First-principles data

Pd2Sn7Sr3 [Cmmm, #65]; DFT (r2SCAN) (remark: metallic, and in good metals electrons carry most of the heat); Pugh ratio (K/G) 2.21; speed of longitudinal sound waves 3.66 km/s; transverse elastic wave velocity vt 1.94 km/s; average acoustic velocity 2.17 km/s; Debye temperature θD 215 K; κph,min 0.47 W/(m K)
Ru5V6W [Cmmm, #65]; DFT (r2SCAN) (remark: metallic, and in good metals electrons carry most of the heat); Pugh ratio (K/G) 2.22; speed of longitudinal sound waves 6.35 km/s; transverse elastic wave velocity vt 3.37 km/s; average acoustic velocity 3.77 km/s; Debye temperature θD 470 K; κph,min 1.3 W/(m K)
AlSr3Zn [Cmcm, #63]; r2SCAN+rVV10 (remark: metallic, and in good metals electrons carry most of the heat); Pugh ratio (K/G) 1.47; speed of longitudinal sound waves 3.56 km/s; transverse elastic wave velocity vt 2.13 km/s; average acoustic velocity 2.35 km/s; Debye temperature θD 215 K; κph,min 0.41 W/(m K)
AsO6SbSr [P312, #149]; DFT (r2SCAN); Pugh ratio (K/G) 2.01; speed of longitudinal sound waves 6.00 km/s; transverse elastic wave velocity vt 3.29 km/s; average acoustic velocity 3.66 km/s; Debye temperature θD 458 K; κph,min 1.2 W/(m K)
Ca2RhGa [R3m]; r2SCAN+rVV10 (remark: metallic, and in good metals electrons carry most of the heat); Pugh ratio (K/G) 3.31; speed of longitudinal sound waves 3.56 km/s; transverse elastic wave velocity vt 1.65 km/s; average acoustic velocity 1.86 km/s; Debye temperature θD 182 K; κph,min 0.41 W/(m K)
La2Ni2Ag [Cmmm]; DFT (r2SCAN) (remark: metallic, and in good metals electrons carry most of the heat); Pugh ratio (K/G) 3.62; speed of longitudinal sound waves 3.40 km/s; transverse elastic wave velocity vt 1.53 km/s; average acoustic velocity 1.72 km/s; Debye temperature θD 183 K; κph,min 0.46 W/(m K)
Mo3TiV8 [P3m1, #156]; DFT (r2SCAN) (remark: metallic, and in good metals electrons carry most of the heat); Pugh ratio (K/G) 2.90; speed of longitudinal sound waves 6.50 km/s; transverse elastic wave velocity vt 3.16 km/s; average acoustic velocity 3.55 km/s; Debye temperature θD 436 K; κph,min 1.2 W/(m K)
AgAu2In3Y3 [P-62m, #189]; DFT (r2SCAN) (remark: metallic, and in good metals electrons carry most of the heat); Pugh ratio (K/G) 2.33; speed of longitudinal sound waves 3.92 km/s; transverse elastic wave velocity vt 2.05 km/s; average acoustic velocity 2.29 km/s; Debye temperature θD 240 K; κph,min 0.55 W/(m K)